CaMg₃ (space group Fm3̄m, cubic) was studied in PET-OMAD-S (machine-learned potential), where its K_0 equals 30 GPa.
YCoIn₂ (space group Cmcm, orthorhombic) was studied in PET-OMat-S (machine-learned potential), where its K_0 equals 78 GPa.
Within PET-OMat-S (machine-learned potential), Ta₃ZrW₂ (space group P4/mmm, tetragonal) is found to have a K_0 of 174 GPa.
Within PET-OMAD-S (machine-learned potential), Cd₂HgZnSe₄ (space group Amm2, orthorhombic) is found to have a K_0 of 53 GPa.
SrMg2Rh (space group R3m) was studied in DFT (PBEsol), where its K_0 equals 40 GPa.
IrCu₈ (space group I4/mmm, tetragonal) was studied in DFT (PBEsol), where its K_0 equals 187 GPa.
Ti₆In₂N (space group P3̄m1, trigonal) was studied in PET-OMat-S (machine-learned potential) (remark: doubtful: the cell is unstable against strain in DFT), where its K_0 equals 115 GPa.
Within DFT (PBEsol), TaRhAu₂ (space group P4/mmm, tetragonal) is found to have a K_0 of 231 GPa.
Fe₆Pt₄NiPd (space group I4/mmm, tetragonal) was studied in EAM (force field), where its K_0 equals 179 GPa.
Ag₆Al (space group C2/m, monoclinic) was studied in GFN1-xTB (tight binding) (remark: doubtful: it relaxed to a cell whose proportions differ from the given one's by over 8%), where its K_0 equals 95 GPa.
Within DFT (PBEsol), Pt₂CdGa (space group P4/mmm, tetragonal) is found to have a K_0 of 179 GPa.
Within HSE06 hybrid DFT, ordered InBr₀.₇₅Cl₀.₂₅ (space group Cm, monoclinic) is found to have a K_0 of 11 GPa.
Within DFT (PBEsol), HfTaNb2Ge2 (space group I4mm) is found to have a K_0 of 177 GPa.
Mg₃AlB₈ (space group P6/mmm, hexagonal) was studied in DFT (PBEsol), where its K_0 equals 163 GPa.
La₂HfZn₃In₆ (space group C2/m, monoclinic) was studied in PET-MAD-S 1.6 (machine-learned potential), where its K_0 equals 55 GPa.
half-Heusler LiAlGe was studied in DFT (PBEsol), where its K_0 equals 60 GPa.
Within HSE06 hybrid DFT, LuOs₂Al₂B (space group P4/mmm, tetragonal) is found to have a K_0 of 176 GPa.
Within MACE-MPA-0+D3(BJ) (machine-learned potential), RbK₂OCl (space group P4/mbm, tetragonal) is found to have a K_0 of 25 GPa.
Within PET-OMAD-S (machine-learned potential), Zr2VC3 (space group P-3m1) is found to have a K_0 of 244 GPa.
Ir₄Sb₃AsTe₄ (space group Cm, monoclinic) was studied in HSE06 hybrid DFT, where its K_0 equals 138 GPa.
Within DFT (PBEsol), In₅AlN₄As₂ (space group P3m1, trigonal) is found to have a K_0 of 98 GPa.
Within DFT (PBEsol), ordered Sc₀.₅In₀.₅N (space group C2/m, monoclinic) is found to have a K_0 of 195 GPa.
Within MACE-MPA-0 (machine-learned potential), Li2ScO6Cl (space group R-3) is found to have a K_0 of 114 GPa.
Cd2HgSTe2 (space group Cm) was studied in DFT (PBEsol), where its K_0 equals 47 GPa.